First-principles data

[rev-vdW-DF2] scission of surface-bound CNH into surface-bound NH and a carbon adatom on Ni(111) (remark: this method missed its lab check): activation barrier from the adsorbed reactant = 1.55 eV
[rev-vdW-DF2] CH2CHC(a) → CHCHC(a) + H(a) on the Rh(111) facet (remark: this method missed its lab check): activation barrier from the adsorbed reactant = 0.55 eV
[r2SCAN+rVV10//rev-vdW-DF2] ligand dissociation AlH(acac)* → acac* + AlH* on the (0001) facet of Ru, acac: acetylacetonate (remark: the same calculation in rev-vdW-DF2 missed its lab check): activation barrier from the adsorbed reactant = 1.27 eV
[r2SCAN+rVV10//rev-vdW-DF2] decomposition of surface-bound H2 to 2 surface-bound hydrogen atoms on Mo(110) already carrying 8.9 Cl per nm², slab cell with a surface area of 1.12 nm² (remark: the same calculation in rev-vdW-DF2 missed its lab check on clean surfaces' barriers): activation barrier from the adsorbed reactant = 0.45 eV, energy of the transition state relative to the gas-phase reactant = 0.40 eV
[r2SCAN+rVV10//rev-vdW-DF2] the reaction SiF2I2* → SiF2I* + I* on Si-terminated NiSi2(111) (remark: the same calculation in rev-vdW-DF2 missed its lab check): activation barrier from the adsorbed reactant = 0.33 eV, energy of the transition state relative to the gas-phase reactant = -0.18 eV
[rev-vdW-DF2] *CH3CHO → *CH3CO + *H on RuAl(100) (Al-terminated) (remark: this method missed its lab check): activation barrier from the adsorbed reactant = 0.69 eV, energy of the transition state relative to the gas-phase reactant = -0.99 eV
[r2SCAN+rVV10//rev-vdW-DF2] the reaction cyclo[CH(SiH3)CHCHCHCH]* → cyclo[CH(SiH2)CHCHCHCH]* + H* on Si-terminated PtSi(011) (axes b < a < c) (remark: the same calculation in rev-vdW-DF2 missed its lab check; DFT didn't follow the whole path): activation barrier from the adsorbed reactant = 0.50 eV, energy of the transition state relative to the gas-phase reactant = -1.88 eV
[rev-vdW-DF2] Al(N(CH3)2)2Br* → Al(N(CH3)2)Br* + N(CH3)2* on the Al-terminated Al3Ti(110) surface (remark: this method missed its lab check): activation barrier from the adsorbed reactant = 0.84 eV, energy of the transition state relative to the gas-phase reactant = -2.02 eV
[RPBE//rev-vdW-DF2] bond-breaking step that turns adsorbed CHNH2 into adsorbed CHNH plus hydrogen adatom on Al/Ir-terminated IrAl(110): activation barrier from the adsorbed reactant = 1.05 eV
[optB88-vdW//rev-vdW-DF2] bond-breaking step that turns adsorbed AlH(CH3)2F into adsorbed AlH(CH3)2 plus fluorine adatom on Al/Rh-terminated RhAl(110) (remark: the same calculation in rev-vdW-DF2 missed its lab check; a pose with a barely broken bond is lower): activation barrier from the adsorbed reactant = 0.79 eV
[RPBE//rev-vdW-DF2] *CHOH → *COH + *H on Al3Ta(110) (Al-terminated): activation barrier from the adsorbed reactant = 0.96 eV
[r2SCAN+rVV10//rev-vdW-DF2] the reaction MoO2Br2* → MoO2Br* + Br* on Mo/N-terminated β-Mo2N(001) (remark: the same calculation in rev-vdW-DF2 missed its lab check; it probably has a faster way to split): activation barrier from the adsorbed reactant = 0.18 eV, energy of the transition state relative to the gas-phase reactant = -5.95 eV
[rev-vdW-DF2] bond-breaking step that turns adsorbed SiHCl into adsorbed SiCl plus hydrogen adatom on Ni/Si-terminated NiSi(111) (remark: this method missed its lab check; the saddle is mainly another motion than the bond's breaking): activation barrier from the adsorbed reactant = 0.28 eV
[optB88-vdW//rev-vdW-DF2] CH3C(C)CH3(a) → CH3C(C)CH2(a) + H(a) on the W(110) facet (remark: the same calculation in rev-vdW-DF2 missed its lab check): activation barrier from the adsorbed reactant = 0.57 eV
[optB88-vdW//rev-vdW-DF2] the reaction SiCl2I* → SiCl2* + I* on Si-terminated MnP-type RhSi(011) (axes b < a < c) (remark: the same calculation in rev-vdW-DF2 missed its lab check): activation barrier from the adsorbed reactant = 0.02 eV
[RPBE//rev-vdW-DF2] the reaction SiHOCH3* → SiOCH3* + H* on Si-terminated TaSi2(10-12) (remark: the surface itself rearranges): activation barrier from the adsorbed reactant = 0.04 eV
[optB88-vdW//rev-vdW-DF2] scission of surface-bound Co(PF2)(PF3) into surface-bound Co(PF3) and PF2 on the Al/Co termination of CoAl(110) (remark: the same calculation in rev-vdW-DF2 missed its lab check; an earlier saddle may be higher): activation barrier from the adsorbed reactant = 0.70 eV
[optB88-vdW//rev-vdW-DF2] the reaction SiClN(C(CH3)(NCH3))(CH3)* → Me-amd* + SiCl* on Si-terminated CoSi2(111), Me-amd: N,N'-dimethylacetamidinate (remark: the same calculation in rev-vdW-DF2 missed its lab check): activation barrier from the adsorbed reactant = 1.18 eV
[rev-vdW-DF2] the reaction CH3CN* → CH2CN* + H* on Co(0001) (remark: this method missed its lab check): activation barrier from the adsorbed reactant = 0.87 eV, energy of the transition state relative to the gas-phase reactant = -0.92 eV
[RPBE//rev-vdW-DF2] reaction Me-amd* → CH3NC(CH3)NCH2* + H* on Ir(111), Me-amd: N,N'-dimethylacetamidinate: activation barrier from the adsorbed reactant = 0.92 eV
[RPBE//rev-vdW-DF2] bond-breaking step that turns adsorbed Al(CH3)2Cl2 into adsorbed Al(CH3)2Cl plus chlorine adatom on Al/Ni-terminated NiAl(110): activation barrier from the adsorbed reactant = 0.45 eV
[RPBE//rev-vdW-DF2] C2H5(ads) → CH3CH(ads) + H(ads) on Si-terminated IrSi(011) (axes b < a < c): activation barrier from the adsorbed reactant = 1.22 eV
[optB88-vdW//rev-vdW-DF2] the reaction Al(CH3)3* → Al(CH3)2* + CH3* on Al/Sc-terminated Al3Sc(111) (remark: the same calculation in rev-vdW-DF2 missed its lab check): activation barrier from the adsorbed reactant = 0.25 eV, energy of the transition state relative to the gas-phase reactant = -0.86 eV
[RPBE//rev-vdW-DF2] SiH3N(CH3)2* → SiH2N(CH3)2* + H* on Si-terminated HfSi(210) (b < c < a): activation barrier from the adsorbed reactant = 0.12 eV, energy of the transition state relative to the gas-phase reactant = -0.49 eV